Computed values

HISS+SOC predicts that KAuCl2 (#194) has an electron effective mass m* of 0.67 m_e.

HSE06 gives HfSi2O6 (#8) (fixed HfTi2O6 cell) a theoretical band gap E_g of 3.99 eV.

PET-MAD-S 1.6 (machine-learned potential) gives HfSi3C4 (#115) a ΔH_f of -0.21 eV/atom.

MS-B86bl predicts that BaSr3O4 (Pm-3m) (at 6 GPa) has a theoretical direct gap E_g,dir of 2.724 eV.

PET-OMat-S (machine-learned potential) predicts that Ir2Cu2Rh (#12) has a lowest Γ-point phonon frequency excluding acoustic modes (imaginary reported as negative) of 56.82 1/cm.

PET-OMat-S (machine-learned potential) gives Li5Ag3 (#65) (remark: doubtful: it relaxed to a cell whose proportions differ from the given one's by over 8%) a bulk modulus B_0 of 31 GPa.

PBEsol gives Ni3RhSi8 (#221) a ΔH_f of -0.50 eV/atom.

r2SCAN predicts that MoTa2NbC4 (P4/mmm) has a theoretical band gap E_g of 0.00 eV.

PBEsol predicts that InAl2N3 (#164) (+1.6% uniaxial strain parallel to [11-20]) has a mean atomic volume of 9.8 Å^3/atom.

r2SCAN gives Sc6In2GaS3 (#12) a mean atomic volume of 20.3 Å^3/atom.

vdW-DF3-opt1 gives Sn4TiS4Se6 (P3m1) (+0.75% biaxial strain in the (0001) plane) a theoretical direct gap E_g,dir of 0.388 eV.

PBEsol predicts that Fr5HF4 (#87) has an ε_s of 11.5.

PET-OMAD-S (machine-learned potential) predicts that Cu2InGaSe2Te2 (#5) ((001) plane strained biaxially by +3%) has a mean atomic volume of 26.4 Å^3/atom.

HSE06 predicts that BaAl2O4 (#40) (+2% equibiaxial strain in (001), other strain components zero) has a theoretical band gap E_g of 5.46 eV. Measurements on unstrained BaAl2O4 (P63) find a band gap of 5.8 eV (approximate).

PBEsol gives PbGe2Te3 (Cm) (+2% biaxial strain in the (001) plane, other dimensions held) a lowest Γ-point phonon frequency excluding acoustic modes (imaginary reported as negative) of 36.16 1/cm.

PBEsol predicts that BiSbOSe2 (#36) has an electron effective mass m* of 0.28 m_e.